Formula	Space group	System	Theory	Remark	Result
(10$\bar{1}$0) Zn$_3$S$_2$Te surface	No. 186	10.3 Å thick film	HSE03+SOC	doubtful: it includes the strain energy of another functional's geometry	surface energy γ 0.5 J m⁻²
(1 0 0) FePdNi$_4$ surface	No. 12	3.8 Å thick film	HSE06	doubtful: it includes the strain energy of another functional's geometry	surface energy γ 1.8 J m⁻²
La6ZnIn	I4/mmm	(100) surface, 10.6 Å film	r2SCAN	-	average nearest-neighbour interatomic distance 3.302 angstrom; geometric slab thickness excluding atomic radii 8.525 angstrom; shortest interatomic distance 3.208 angstrom
Ru$_2$Cl$_5$I	No. 38	V$_\text{Cl}^{0}$ (site 1 of 3), 32 atoms per supercell, pure elements as reference	BEEF-vdW	doubtful: it includes the strain energy of another functional's geometry	formation energy 2.1 eV
Ti5Te	Cmmm	neutral Ti vacancy (site 2 of 3), 36-atom cell	r²SCAN+rVV10	-	mean density of states in a window of roughly ±0.4 eV centred on E$_F$ 1.183 states/eV per atom
(1 0 0) FrCuO surface	No. 63	9.1 Å thick film	HSE06	-	ionisation energy 3.1 eV
(0 0 1) CoCr$_2$Te$_4$ surface	No. 12	11.6 Å thick film	HSE12	-	net spin moment 1.0 μB per atom
CuInO3	R3m	(11-20) surface, 6.8 Å film	r2SCAN	-	ionisation energy 6.0 eV
In$_4$HgSe$_3$	No. 31	-	PBEsol	-	heat of formation -0.3 eV per atom
Ce$_4$CuPt$_3$In$_2$	No. 38	-	PBEsol	-	Ce$_2$Pt$_2$In–Ce$_2$Cu$_2$In mixing energy (P4/mbm endmembers as reference) -11.30 meV/atom
InSbSeTe$_2$	-	V$_\text{Se}^{0}$ in a sheet, 35-atom supercell	PBEsol	-	calculated gap between the highest occupied and lowest unoccupied levels 0.167 eV
HfIr3B4	P-3	-	PBEsol	-	mean density of states in a window of roughly ±0.4 eV centred on E$_F$ 0.266 states/eV per atom
HHgOF	P212121	Zn substituting for Hg, 1 in 8	SCAN+rVV10	-	calculated widest DOS gap near the Fermi level E$_F$ 1.516 eV; calculated gap between the highest occupied and lowest unoccupied levels 1.516 eV
Ga$_8$Te$_3$Se$_5$	No. 6	Se$_\text{Te}^{0}$ (site 2 of 3), 32-atom supercell	r²SCAN+D3(BJ)	-	average nearest-neighbor outward relaxation at the defect site -0.053 angstrom; displacement d$_{max}$ of the most displaced host atom 0.079 angstrom
Co$_7$Pd$_4$Ni$_5$	No. 25	-	PET-OMat-S (machine-learned potential)	-	G$_{VRH}$ 70.36 GPa; isotropic Young's modulus in the Voigt–Reuss–Hill (VRH) scheme 185.1 GPa; isotropic Poisson ratio (VRH) 0.316
Cu$_2$ZnSnO$_4$	No. 25	Mg$_\text{Cu}$ (site 1 of 2), 1/8 substitution	rVV10	doubtful	substitutional energy -4.0 eV